DFT results

According to PBEsol, the MnP-type nickel monosilicide(012) surface (no spin) has a work function of 4.69 eV. As measured, NiSi (Pnma) has a work function of 4.82 eV.

At the r2SCAN level, the monoclinic Fe6Ga5(20-1) surface (C2/m) shows a work function of 4.21 eV.

According to r2SCAN, the (11-22) surface of MgTa2N3 (P63/mcm) has a work function of 3.87 eV.

According to r2SCAN, the orthorhombic La2Ni2Cd3(010) surface (Cmmm) (no spin) has a work function of 3.54 eV.

According to r2SCAN, the monoclinic Ta2NiAs(012) surface (P2_1/m) (no spin) has a work function of 4.32 eV.

According to r2SCAN, the tetragonal AgCu2AsTe4(103) surface (I-42m) has a work function of 5.06 eV.

At the r2SCAN level, the tetragonal TiPt8(110) surface (I4/mmm) shows a work function of 5.39 eV.

According to r2SCAN, the tetragonal ErCoC(001) surface (P4_2/mmc) has a work function of 4.70 eV.

At the r2SCAN level, the tetragonal HgCd2(211) surface (I4/mmm) shows a work function of 3.91 eV.

According to r²SCAN+rVV10, the (10-17) face of pilsenite (Bi4Te3) has a work function of 4.17 eV.

According to r2SCAN, the pyrite-type palladium pernitride(100) surface has a work function of 4.33 eV.

At the r2SCAN level, the orthorhombic TaWB(170) surface (Cmcm) shows a work function of 4.83 eV.